Simulation summary

When NbIrB (Pnma) is calculated with DFT (PBE), the heat of formation is -0.6 eV atom⁻¹.

When KNaAu2H6 (P4/m) is calculated with r2SCAN meta-GGA, the heat of formation is -0.1 eV atom⁻¹.